Calculated properties

compound & space group & system & theory & remark & result \\
\hline
gaseous ScCl2(OSiMe3)⁺ & - & doublet, cation of: dichloro(trimethylsiloxo)scandium & ωB97X-D3(BJ) & - & Hirshfeld spin density on the trimethylsiloxo ligand 0.99 \\
Ti2N & P42/mnm & Zn migration by the vacancy mechanism, on Ti's site, paired with a vacancy of Ti, rich limits set by the pure elements or spontaneous vacancies, ignoring other compounds & RPBE on r2SCAN geometries & the same calculation in r2SCAN missed its lab check; diffusion in real samples may be far faster & activation energy for diffusion including vacancy formation in the titanium-rich limit 5.29 eV; activation energy for diffusion including vacancy formation in the nitrogen-rich limit 3.51 eV \\
gaseous Hf(NEt2) & - & name: (diethylamido)hafnium & binary-encounter-Bethe (BEB) theory on G0W0 levels//ωB97X-D3(BJ) & not checked against measurements & total ionisation cross section σ_ion for 8 eV electrons 1.57 Å²; total ionisation cross section σ_ion for 10 eV electrons 3.32 Å²; total ionisation cross section σ_ion for 12 eV electrons 4.90 Å²; total ionisation cross section σ_ion for 15 eV electrons 7.44 Å²; total ionisation cross section σ_ion for 20 eV electrons 11.9 Å²; total ionisation cross section σ_ion for 30 eV electrons 17.5 Å² \\
amorphous phase of In-Ga-Zn-O with 3:2:1 cation stoichiometry & - & O atom (bonded to 2 In and 1 Ga; 3.40 Å from the defect) at interstitial H (charge -1; as a hydroxyl; nearest metals Ga at 2.3 Å, Ga at 2.6 Å, Zn at 2.6 Å, Ga at 2.7 Å and In at 2.9 Å) & LAK on r2SCAN geometries & such values missed their lab check; a learned potential made the glass; it may ionize in a larger cell; metals trap two of the electrons, and in HSE06 such forms are almost never as stable as charge +1 & oxygen-17 quadrupolar coupling C_Q 3.60 MHz \\
gaseous SnF4(C2H4) & - & name: (ethylene)tetrafluorotin & G0W0@ωB97X-D3(BJ)//ωB97X-D3(BJ) & - & binding energy of the occupied level numbered 1 from the HOMO, degenerate sets counted once 12.1 eV \\
magnesium oxide & - & (Li_Mg–Na_Mg) defect complex, charge 0, spin 1, about C2v symmetry, nucleus: Na with 6 O at 2.20 to 2.27 Å, part of the defect, 2.27 Å from the atom with the most spin & hybrid DFT (HSE06) & HSE06, which gave the structure, may spread the hole too far & ²³Na quadrupolar coupling constant C_Q -2.94 MHz; EFG asymmetry parameter η 0.61; net unpaired spin inside the atomic Voronoi polyhedron 0.003 electrons; local s-channel spin population (PAW-sphere projection) -0.001 electrons; integrated p spin density inside the atomic PAW sphere 0.001 electrons \\
F diffusion along the Σ11 (332)[1-10] symmetric tilt grain boundary in bcc W & - & - & DFT (r2SCAN) & this method missed its lab check & activation energy Q for diffusion parallel to [1-10], incl. any defect formation 2.48 eV; activation energy Q for diffusion parallel to [11-3], incl. any defect formation 1.06 eV; activation energy in the easiest direction minus the bulk value 0.11 eV; activation enthalpy of s·δ·D_gb relative to volume diffusion, lowest-energy direction -2.98 eV \\
am-In2O3 & - & O atom (bonded to 3 In at 2.06 to 2.13 Å), pristine, quenched model 6 & DFT (r2SCAN) & such values missed their lab check; a learned potential made the glass & oxygen-17 quadrupolar coupling C_Q 3.28 MHz; EFG asymmetry parameter η 0.18 \\
reaction Al(EtCp)(CH3)2* → Al(EtCp)(CH3)* + CH3* on Al/Ni-terminated NiAl(110) & - & - & harmonic transition-state theory on rev-vdW-DF2 & this method missed its lab check on barriers; an adsorbate's ring lies on the surface, and has nearly left its metal & base-10 logarithm of the forward reaction rate constant in s⁻¹ at 200 °C 10.9; base-10 logarithm of the forward reaction rate constant in s⁻¹ at 300 °C 11.3; base-10 logarithm of the forward reaction rate constant in s⁻¹ at 400 °C 11.6 \\
β-silicon nitride & P63/m & (Ti_Si–H_i) defect complex, spin-polarized, total moment 0 μB at charge state +1 and 1 μB at charge state 0, not the lowest-energy structure but a metastable one at charge state 0 & DD-r2SCAN & such values missed their lab check & ΔE_rel at q = +1, initial geometry q = 0 0.85 eV; mean number of phonons emitted (Huang–Rhys factor) on relaxing in charge state +1 from the charge 0 geometry 11; effective phonon energy ħΩ in charge state +1, along the +1/0 configuration coordinate 69 meV; ΔE_rel at q = 0, initial geometry q = +1 0.85 eV; mean number of phonons emitted (Huang–Rhys factor) on relaxing in charge state 0 from the charge +1 geometry 11; effective phonon energy ħΩ in charge state 0, along the +1/0 configuration coordinate 66 meV \\
amorphous Ga-Zn-O with Ga:Zn = 1:1 & - & O atom (bonded to 1 Ga and 3 Zn; to 1 Ga and 2 Zn without the defect; 3.09 Å from the defect) at interstitial H (charge -1; as H on metal; nearest metals Zn at 1.7 Å, Ga at 1.8 Å, Zn at 3.1 Å, Zn at 3.2 Å and Ga at 3.2 Å) & DFT (r2SCAN) & not checked against measurements; a learned potential made the glass; usually not the lowest form at this charge; without the cell's charged background, about 0.2 eV higher per unit of positive charge; with the core hole its sign may differ & initial-state contribution to the O 1s binding energy shift from the average over O atoms in the defect-free film -0.44 eV; O 1s binding energy shift without final-state effects, relative to the same atom in the absence of the defect -0.11 eV \\
aqueous conversion of [Hg(C2H8N2)(OH)(H2O)]⁺ (distorted seesaw, singlet, ligand bound by 2 amine N) to [Hg(C2H8N2)(OH)]⁺ (T-shaped, singlet, ligand bound by 2 amine N) & - & balanced by liquid water; ligand, in any protonation state: ethylenediamine & PBE0-D3(BJ)/SMD//B3LYP-D4 with no outer waters & not checked against measurements & standard Gibbs free energy change at 25 °C -7.4 kJ mol⁻¹ \\
bare tetragonal SrTiO3(001), SrO-ended & - & ordered monolayer of the alcohol C18H38O (R-OH → RO* + H*, R = octadecyl, H* on a surface anion) & BEEF-vdW on rev-vdW-DF2 geometries & this kind of calculation missed its lab check & packing density with the lower energy per molecule (3.3 vs. 4.95) 3.30 molecules/nm² \\
the reactant complex of the gas-phase protolysis Sc(CH3O)2Br + CH3OH → Sc(CH3O)3 + HBr & - & singlet & r2SCAN-D4//ωB97X-D3(BJ) & not checked against measurements & H_rel (298 K, separated reactants as zero) -108.9 kJ mol⁻¹ \\
tetragonal niobium arsenide & I41md & substrate-free layer, 0.69 nm thick, parallel to the (100) plane, 4-atomic-layer-thick film & RPBE on rescaled r2SCAN geometries & functionals differ widely on its moments & highest atom-resolved magnetic moment 0.06 μB; minimum local magnetic moment (negative if antiparallel to the largest) 0.00 μB; net magnetic moment per 16-atom cell (sum of atomic moments) 0.28 μB \\
rhombohedral LaAlO3 & R-3c & Ga on Al's site & r2SCAN with HSE06 band edges & - & single stable charge state of the dopant 0.00 e \\
amorphous Ga-Zn-O with Ga:Zn = 1:5 & - & O atom (bonded to 1 Ga and 3 Zn; 2.86 Å from the defect) at an O vacancy holding two H (charge +2; as one H on metal and a hydroxyl; the missing O was bonded to 1 Ga and 3 Zn; nearest metals Ga at 1.7 Å, Zn at 2.1 Å, Zn at 2.1 Å, Zn at 2.3 Å and Zn at 3.4 Å) & LAK on r2SCAN geometries & such values missed their lab check; a learned potential made the glass & oxygen-17 quadrupolar coupling C_Q 2.89 MHz \\
the reactant complex of the gas-phase protolysis TaH3Cp2 + CH3SH → TaH3(CH3S)Cp + CpH & - & singlet & PBE0-D3(BJ)//ωB97X-D3(BJ) & not checked against measurements & H_rel (298 K, separated reactants as zero) -17.7 kJ mol⁻¹ \\
wz-AlN:Zn,Ti with 16.7% Zn and 16.7% Ti as percentages of all cation sites & - & ε = -1% (biaxial), (0001) film, Al32Zn8Ti8N48 SQS supercell, collective wurtzite-to-wurtzite inversion via the layered-hexagonal geometry & r2SCAN+rVV10 & this method missed its lab check; real films switch at far lower fields & E_c,int from the path's maximum slope, forward direction 32.9 MV/cm; intrinsic coercive field from max. dE/dP along the path, backward switching 32.2 MV/cm \\
regular Si–O bond near the interface of orthorhombic-phase Hf0.5Zr0.5O2(100) on amorphous SiO2 & - & 0.1 Å into the amorphous SiO2 from interface 2, total charge 0, reaction: among the atoms of Si-O + H2, a step that breaks Si-O and H-H and forms Zr-O, Si-H and O-H & r2SCAN+rVV10 & one path at one site in one model; not checked against measurements & initial-state energy relative to the isolated neutral site and gas-phase H2 -0.14 eV; E_FS relative to neutral site + H2(g) 1.73 eV \\
cubic scandium trialuminide & Pm-3m & bound Br–vacancy pair, with the vacancy on the Sc site,, Br at a site neighboring 12 Al & PBEsol on rescaled r2SCAN geometries & not checked against measurements & interstitial Br–vacancy binding energy without zero-point correction (positive = attractive) 2.95 eV; energy released when the vacancy captures an interstitial Br atom (positive if exothermic, with r²SCAN zero-point correction) 2.95 eV \\
initially bare hexagonal La2O3(0001), after adsorbing 7.5 HF per nm² & - & 1.20 nm² cell & r2SCAN+rVV10 & a rebuilt layer, which a real surface needn't reach & initial mean Bader charge of surface La later bonded to 1 added F 2.09 e; mean Bader charge of surface La bonded to 1 added F, after modification 2.18 e; mean interatomic distance, prior to modification, along the La–O back bonds that stay intact, for surface La binding 1 added F 2.519 Å; mean bond distance from surface La carrying 1 added F to its back-bonded O neighbours, intact bonds, after modification 2.498 Å \\
Ru(CO)4* → Ru(CO)3* + CO* on Al-terminated RuAl(100) with 1.9 CH3CH(CH2)CH3 nm⁻² preadsorbed & - & lateral cell area: 1.07 nm² & r2SCAN+rVV10//rev-vdW-DF2 & the same calculation in rev-vdW-DF2 missed its lab check on clean surfaces' barriers; an adsorbed state may be short-lived; it may split as it lands; the top lies below the separated reactants or products & E_TS − E_IS, with the adsorbed reactant as initial state -0.04 eV \\
polar orthorhombic (Pca21) Hf0.5Zr0.5O2 with Gd on 6.25% of the cation sites and compensating vacancies on 1.56% of the O sites & - & (001) film at +2% biaxial strain, one quasi-random Hf15Zr15Gd2O63 cell, uniform polarization reversal with the polar and spacer layers swapping roles & r2SCAN+rVV10 & - & anion switching displacement relative to the cations (mean) 0.484 Å; effective charge of an anion over its travel -1.87 e \\
amorphous In-Ga-Zn oxide (In:Ga:Zn = 4:1:1) & - & O atom (bonded to 2 In, 1 Ga and 1 Zn; 3.18 Å from the defect) at interstitial H (charge -1; as a hydroxyl; nearest metals In at 2.6 Å, In at 2.6 Å, In at 2.7 Å, Ga at 3.1 Å and In at 3.1 Å) & LAK on r2SCAN geometries & such values missed their lab check; a learned potential made the glass; metals trap two of the electrons, and in HSE06 such forms are almost never as stable as charge +1; includes a lasting rearrangement of the glass; the sign means little, as η is near 1 & oxygen-17 quadrupolar coupling C_Q -2.15 MHz \\
structurally amorphous Ru36Al54N10 & - & melt-and-quench method & DFT (PBEsol) & a learned potential made the glass & mass per unit volume 6.32 g/cm³ \\
rutile SnO2 & P42/mnm & vanadium (V, which isn't a vacancy) on Sn's site, net spin 0 μB at charge +1 and 1 μB at charge 0 & hybrid DFT (HSE06) & such energies were too low in their lab check & E_em for electron capture at q = +1 (vertical, if radiative) 0.62 eV; vertical electron photoionization energy of the defect in charge state 0 2.61 eV; E_em for hole capture at q = 0 (vertical, if radiative) 0.25 eV; vertical optical ionization energy, hole to the valence band, initial charge state +1 2.25 eV \\
O-vacancy defect near the interface between SiO2 and Ge(001) & - & 0.5 Å into the amorphous SiO2 from interface 1, total charge +1, reaction: Si-H-Ge → Si-Ge + H on a nearby anion & HISS & one path at one site in one model; the products have a lower arrangement; not checked against measurements & E_TS − E_FS 2.03 eV; energy of reaction (final minus initial state) -0.13 eV \\
single Mn atom on free-standing graphene with a V4 pore formed by removing a C atom together with its three nearest neighbours, 6 rim atoms each capped by one H & - & - & RPBE on r2SCAN+rVV10 geometries & the same calculation in r2SCAN+rVV10 missed its lab check & energy of the transition state for crossing the sheet, with the free atom as zero -0.01 eV; energy at the through-sheet saddle point with respect to an adatom on the defect-free sheet -0.24 eV \\
zircon-type hafnium silicate & - & (Al_Si–N_O) defect complex, charge +1, spin 1/2, about C1 symmetry, nucleus: O with 1 Si at 1.60 Å and 2 Hf at 2.13 to 2.33 Å, 2.49 Å from the atom with the most spin & r2SCAN on HSE06 geometries & this charge is never the stable one & ¹⁷O quadrupole coupling constant -2.71 MHz; net unpaired spin inside the atomic Voronoi polyhedron 0.055 electrons \\
aluminum nitride & - & As_Al, N↑ − N↓ equivalent to 1 μB at q = -1 and 0 μB at q = -2 & DFT (r2SCAN) & one charge is never the lowest (negative U) & mass-weighted structural difference ΔQ = (Σ m_i ΔR_i²)^½ between charge states -1 and -2 1.82 amu^½ Å; maximum displacement of any atom between the q = -1 and q = -2 geometries 0.22 Å \\
B_i near the a-Al2O3/a-InGa3Zn2O8 interface & - & 1.4 Å into the amorphous InGa3Zn2O8 from interface 2, bonded to 4 O at charge +3, bonded to 1 Ga + 2 O at charge +1 & hybrid DFT (HSE06) & one site in one model; its depth differs with its charge & net spin polarization N↑ − N↓ in charge state +3 0.00 μB; B–O bond length, the shortest bond of the B atom, in charge state +3 1.463 Å; IAO atomic charge of B for the defect in charge state +3 0.61 e \\